amorphous SiO2 with 4.1 OH per nm², reaction O-H* + HfCl4 → O-HfCl3* + HCl at a full inhibitor layer of HCOOH (bound by HCOOH + OH* → CHO2* + H2O; 4.1 per nm²), less one molecule per cell,, 1.45 nm² cell, gas at 10 Pa by transition-state theory on r²SCAN+rVV10 (remark: not checked against measurements; one patch of a glass that a learned potential made; the slab has a lower form; with estimated vibrations) => log10 of the site-normalized net reaction rate in s⁻¹ at 150 °C, with competing channels neglected 4.2, log10 of the site-normalized net reaction rate in s⁻¹ at 250 °C, with competing channels neglected 4.1, log10 of the site-normalized net reaction rate in s⁻¹ at 350 °C, with competing channels neglected 4.0